{"formula": "YRh2Sn", "sg": "I4/mmm", "xc": "LDA+SOC", "theoretical band gap [eV]": 0.00}
{"formula": "YFe2P2", "sg": "I4/mmm, tetragonal", "case": "at the lattice parameters of YRu2P2", "xc": "hybrid DFT (HSE06)", "lowest optical phonon at the zone centre (negative if imaginary) [cm⁻¹]": 121.0}